| Crystal | Space group | Case | Method | Remark | Result |
|---|---|---|---|---|---|
| reaction Ti(cyclo[CCHCHCHCH])Cl3* → TiCl3* + cyclo[CCHCHCHCH]* on Si-terminated C49-TiSi2(021) (axes a < c < b) | - | - | harmonic transition-state theory on RPBE//rev-vdW-DF2 | the saddle has no imaginary mode on a rigid slab; a much lower path may exist; DFT didn't follow the whole path | log10 of the forward rate constant in s⁻¹ at 200 °C -1.9; log10 of the forward rate constant in s⁻¹ at 300 °C 0.7; log10 of the forward rate constant in s⁻¹ at 400 °C 2.5 |
| monoclinic HfO2 | P2_1/c | Pd substitutional on Hf (Pd_Hf), charge +1, spin 1/2, about C1 symmetry, nucleus: O with 1 Pd at 1.97 Å and 3 Hf at 2.16 to 2.30 Å, 3.97 Å from the atom with the most spin | PBEsol on HSE06 geometries | - | ¹⁷O A_iso 2.11 MHz; A_dip(¹⁷O) (A∥ = A_iso + 2A_dip) 3.18 MHz; ¹⁷O quadrupole coupling constant -6.10 MHz; spin-up minus spin-down electron count in the atom's Voronoi cell 0.013 electrons |
| C | Fd-3m | Pt on C's site, net spin 2 μB at charge 0 and 3 μB at charge -1, in a metastable form at charge 0 | DD-r²SCAN | such values missed their lab check | 0 K emission peak width (FWHM) for capture of a CBM electron by the 0 charge state 0.19 eV; FWHM at 0 K of the luminescence from hole capture by a centre of charge -1 0.21 eV |
| Ti5Si3 | P6_3/mcm | Mg substitutional on Si (Mg_Si) | PBEsol on r²SCAN geometries | not checked against measurements | Mg impurity formation energy, referenced to bulk Mg and bulk Si 3.74 eV |
| anatase TiO2 | - | Al-Y pair (Al_Ti–Y_Ti), charge -1, spin 1/2, about Cs symmetry, nucleus: O with 3 Ti at 1.92 to 2.00 Å, 2.69 Å from the atom with the most spin, mean of 2 alike | HSE06 | this charge is never the stable one | ¹⁷O A_iso -8.89 MHz; A_dip(¹⁷O) (A∥ = A_iso + 2A_dip) -5.79 MHz; spin-up minus spin-down electron count in the atom's Voronoi cell 0.032 electrons; PAW-sphere s spin population of the atom 0.001 electrons; p-orbital spin population in the atom's PAW sphere 0.029 electrons |
| amorphous InGaZnO_x (In/Ga/Zn molar ratio 3/2/1) | - | O atom (bonded to 1 In and 2 Ga at 1.83 to 2.24 Å), non-defective cell, melt-quench realization 8 | r²SCAN with semicore states | such values missed their lab check; a learned potential made the glass | electric quadrupole coupling constant C_Q of the O-17 nucleus 4.77 MHz |
| oxidative addition of NH3 to Ir(hfac)(CO) in the gas phase, giving IrH(hfac)(NH2)(CO) | - | hfac: hexafluoroacetylacetonate | ωB97M-V//ωB97X-D3(BJ) | this method missed its lab check on transition metals' reaction enthalpies; a species has a lower, rearranged form | ΔGr at 1 bar and 400 °C -35.7 kJ/mol |
| reaction Ir(CH2CHCHCH2)(Cp)* → Ir(Cp)* + CH2CHCHCH2* on Ir(211) precovered with 7.7 NH per nm² | - | slab area 1.82 × 10⁻¹⁴ cm² per cell | harmonic transition-state theory on r²SCAN+rVV10//rev-vdW-DF2 | the same calculation in rev-vdW-DF2 missed its lab check on clean surfaces' barriers; the barrier may be too high, as the path starts above the reactants' lowest state; may be too fast, as any rise to the separated fragments isn't counted | log10 of the forward rate constant in s⁻¹ at 200 °C 10.2; log10 of the forward rate constant in s⁻¹ at 300 °C 10.6; log10 of the forward rate constant in s⁻¹ at 400 °C 11.0 |
| W adatom at a close-packed V(110) step | - | - | RPBE | the same calculation in r2SCAN+rVV10 missed its lab check on metal adatoms; the adatom is metastable, as it's lower once it enters or rearranges the surface; the program warned about an electronic state | adatom binding energy at the foot of the step, relative to the free atom (negative if bound) -6.840 eV |
| hydroxylated α-cristobalite SiO2(101) (single silanols, 4.9 OH/nm²) | - | reaction O-Si(SiCl3)(OH)2* + H2O → O-Si(OH)3* + SiHCl3 (co-reactant's ligand exchange; following O-H* + Si2Cl6 → O-Si(SiCl3)Cl2* + HCl and then O-Si(SiCl3)Cl2* + H2O → O-Si(SiCl3)Cl(OH)* + HCl and then O-Si(SiCl3)Cl(OH)* + H2O → O-Si(SiCl3)(OH)2* + HCl; the grafted Si is bonded to one O of the surface; SiCl3 = trichlorosilyl), simulation box cross-sectional area: 1.63 nm2 | HSE06-D3(BJ)//r²SCAN+rVV10 with a CCSD(T) cluster correction | r2SCAN+rVV10 missed its lab check on barriers; a higher saddle may lie on the way | ΔE‡ relative to the adsorbed reactants 1.28 eV; transition state energy ETS referenced to the non-interacting reactants 0.52 eV; reverse barrier height measured from the adsorbed product state 2.15 eV |
| GaAs (110) surface, bare before adsorption, with 13.3 × 10¹⁴ F atoms/cm² adsorbed | - | periodic surface cell, 1.35 nm² in area | r²SCAN+rVV10 | a rebuilt layer, which a real surface needn't reach | mean QTAIM (Bader) atomic charge in the starting surface, surface Ga subsequently bonded to 1 added F 0.73 e; Q_Bader (mean, after modification) of surface Ga bonded to 1 added F 1.04 e; initial mean bond distance to back-bonded As neighbours, intact bonds, for surface Ga that takes up 1 added F 2.460 Å; mean d(Ga–As) of intact back bonds, post-modification, surface Ga with 1 added F 2.445 Å |
| the reaction 2 Ni(PF3)4(g) + 27 AlH3(N(CH3)3)(g) → Ni2Al3(s) + 24 AlF(g) + 27 N(CH3)3(g) + 57/2 H2(g) + 8 PH3(g) | - | - | ωB97M(2) with measured sublimation enthalpies and rev-vdW-DF2's formation energy of the solid | the same calculation in ωB97M-V missed its lab check | ΔH_298K for the reaction 20.73 eV |
| layer of atomic H on the Mo(100) surface | - | 10.1 H/nm² | r²SCAN+rVV10 on rescaled rev-vdW-DF2 geometries | the same calculation in rev-vdW-DF2 missed its lab check on pure metals | mean adsorption energy per H atom relative to gaseous ½ H2, negative if exothermic -0.68 eV |
| h-BN | P63/mmc | Al on B's site next to Be on B's site, at the measured lattice, charge +1, spin 1, about C1 symmetry, nucleus: N with 2 B at 1.42 to 1.44 Å and 1 Al at 1.78 Å, 2.83 Å from the atom with the most spin | DD-PBE0 on HSE06 geometries | - | a_iso(¹⁴N) 3.47 MHz; ¹⁴N anisotropic hyperfine constant b (A∥ = a + 2b) 5.32 MHz; quadrupolar coupling constant CQ for nitrogen-14 -2.03 MHz; spin-up minus spin-down electron count in the atom's Voronoi cell 0.208 electrons |
| isolated Fe adatom at the B-type step (triangular microfacet) on Hf(0001) | - | - | transition-state theory on r²SCAN+rVV10 with PBEsol's prefactor | this method missed its lab check on barriers; the adatom is metastable, as it's lower once it enters or rearranges the surface; functionals disagree on its spin; the slab's magnetism may be an artefact | Γ_hop per path on the terrace at 25 °C 3.5e+11 s⁻¹ |
| wurtzite AlN doped with O (6.25% of anion sites), charge-compensated by cation vacancies (2.08% of cation sites) | - | (0001) film at 0% biaxial strain, Al47N45O3 cell, uniform polarization reversal through the layered hexagonal structure | LDA | - | Ps along c (ΔP/2) 131.7 μC cm⁻² |
| antipolar orthorhombic (Pbca) Hf0.5Zr0.5O2 with Cr on 18.8% of the cation sites and compensating vacancies on 4.69% of the O sites | - | stress-free, one quasi-random Hf13Zr13Cr6O61 cell | HSE06 on r²SCAN+rVV10 geometries | not checked against measurements | relative energy (polar Pca2_1 phase = 0) 24.0 meV per formula unit |
| gas-phase ligand exchange MoO2I2 + CH3CH(CH3)OH → MoO2(CH3CH(CH3)O)I + HI | - | - | CCSD(T)//ωB97X-D3(BJ) | the same calculation in ωB97M-V missed its lab check on transition metals' reaction enthalpies | 298 K reaction enthalpy 2.9 kJ/mol |
| amorphous indium-gallium oxide (2:1 In:Ga) | - | O atom (bonded to 3 In; 3.52 Å from the defect) at interstitial H (charge -1; as H on metal; nearest metals In at 1.9 Å, In at 1.9 Å, Ga at 2.3 Å, In at 3.2 Å and Ga at 3.3 Å) | LAK on r²SCAN geometries | such values missed their lab check; a learned potential made the glass; usually not the lowest form at this charge | electric quadrupole coupling constant C_Q of the O-17 nucleus 4.86 MHz |
| zero-bias MIM junction of FE Hf0.5Zr0.5O2(001) (Pca2_1) with Rh(110) on both sides | - | 8 cation layers, ordered cation arrangement, fcc rhodium pseudomorphic to the film, single ferroelectric domain, abrupt junctions, P relative to centrosymmetric cubic fluorite | PBEsol on r²SCAN+rVV10 geometries | the same calculation in HSE06 missed its lab check | EF − EV at the interface that the polarisation points towards 1.67 eV |
| amorphous In-Ga-Zn oxide (In:Ga:Zn = 2:1:1) | - | Ga atom (with a share of the trapped electrons; neighbours O at 1.85, 1.90 and 1.94 Å; nearest metal In at 2.61 Å; 1.68 Å from the defect) at an O vacancy (charge 0; the missing O was bonded to 1 In and 2 Ga; nearest metals In at 1.6 Å, Ga at 1.7 Å, Ga at 2.2 Å, Zn at 3.4 Å and Zn at 3.5 Å) | LAK on r²SCAN geometries | such values missed their lab check; a learned potential made the glass | ⁷¹Ga QCC (C_Q) -22.3 MHz; electric field gradient asymmetry parameter 0.57 |
| splitting of Si(OSiH3)(CH3)2–OSiH3 (a cluster mimicking low-k organosilica) at the Si–O bond by H2F3⁻ under aqueous conditions | - | 3 additional explicit H₂O, etchant at 1 mol L⁻¹, associative reaction path | PBE0-D3(BJ)/SMD//B3LYP-D4 | this method missed its lab check; the change with temperature is unreliable; a lower path may exist | decadic logarithm of the Eyring–Polanyi rate per bond in s⁻¹ at 80 °C with etchant at 1 mol dm⁻³ -0.8 |
| HfO2:(Al,Nb) in the polar Pca2₁ phase, on 6.25% and 6.25% of cation sites respectively | - | (001) film, -2% biaxial strain, Hf28Al2Nb2O64 SQS cell, homogeneous polarization switching via Pbcm with O crossing the cation planes | r²SCAN+rVV10 | this method missed its lab check; real films switch at far lower fields | intrinsic switching field from the maximum slope of the energy path, forward 16.0 MV/cm; backward intrinsic coercive field (maximum-slope estimate from the switching path) 15.0 MV/cm |
| dangling bond on an N atom bonded to two Si, near the Si3N4–Si(001) interface | - | 0.0 Å into the Si from interface 2, total charge -1, reaction: N-H + H in a bond of the channel → bare N + H2 | r²SCAN | one path at one site in one model; the bonds that change differ from those named; the end is hardly a minimum; not checked against measurements | reverse barrier 0.00 eV; energy of reaction (final minus initial state) 1.19 eV |
| single interstitial Ni atom in a-InGaZnO4 | - | electron chemical potential at midgap | HSE06 on r²SCAN geometries | not checked against measurements; a learned potential made the glass | q of the most stable charge state 2 e |
| Ni3Si | Pm-3m | Y on Ni's site, rich limits set by the pure elements or spontaneous vacancies, ignoring other compounds | PBEsol on r²SCAN geometries | not checked against measurements | defect formation energy of dissolved Y, Ni-rich chemical potentials, bulk Y reference 2.34 eV; defect formation energy of dissolved Y, Si-rich chemical potentials, bulk Y reference 1.63 eV |
| NH3* + Cl* -> NH2* + HCl* step on the Si-terminated Mo5Si3(110) slab | - | - | rev-vdW-DF2 | this method missed its lab check | activation energy Ea (reference: reactants adsorbed separately) 1.56 eV |
| isolated slab with 8 metal-atom layers built from bulk ferroelectric Pca21 Hf0.5Zr0.5O2 in the (101) orientation | - | polar along c, Hf and Zr alternating plane by plane, strained biaxially to -3%, 1 OH⁻ at the positive end and 1 H⁺ at the negative end of the polarization, per 35 Å² cell | PBEsol on r²SCAN+rVV10 geometries | not checked against measurements; the bare film is only metastable | reaction energy relative to the bare film per pair of charges added to the surfaces, with uptake of H2O (negative if favorable) -3.570 eV |
| diffusion of the pair of substitutional P and a vacancy on Al sites along the (211) twin boundary in θ-CuAl2 | - | - | RPBE | not checked against measurements; a lower path may exist | migration barrier along [01-1] 0.91 eV; Ea for in-plane migration perpendicular to [01-1] 0.91 eV; lowest-direction migration energy relative to bulk 0.10 eV; migration barrier in the easiest direction minus the bulk's, plus the segregation energy -0.50 eV |
| gas-phase dissociation RhCp(NCMe)⁻ → Rh(NCMe) + Cp⁻ | - | NCMe: acetonitrile | ωB97M-V//ωB97X-D3(BJ) | not checked against measurements; the ion may have a lower form | 0 K dissociation energy 2.74 eV |
| HF2⁻-mediated Ge–Si bond scission in the SiGe model cluster Ge(OH)F2-SiH3 in water | - | 3 additional explicit H₂O, etchant at 1 mol L⁻¹, associative reaction path | B3LYP-D4/C-PCM | this method missed its lab check; ωB97M-V's barriers for Ge and SiGe are far above those from measured etch rates | G(top) − G(bottom) at 25 °C for the two points that set the ωB97M-V barrier 164.2 kJ/mol |
| threefold-coordinated Ge with two Si and one Ge neighbours and an unpaired dangling bond, near SiO2 on relaxed Si0.75Ge0.25(001) | - | 0.9 Å into the Si0.75Ge0.25 from interface 1, total charge 0, reaction: Ge• + H2O → Ge-OH + H | r²SCAN | one path at one site in one model; the released atom ends up bonded, not free; only H's modes are counted; not checked against measurements | zero-point energy of the transition state minus that of the reactant state, with hydrogen -0.222 eV; ΔE_ZPE‡ (forward, D) -0.157 eV; zero-point vibrational energy correction to the reverse activation barrier, ordinary hydrogen (¹H) -0.082 eV; ΔE_ZPE,rev (D) -0.058 eV; zero-point energy correction to the reaction energy, with hydrogen -0.140 eV; zero-point energy correction to the reaction energy, with deuterium -0.099 eV |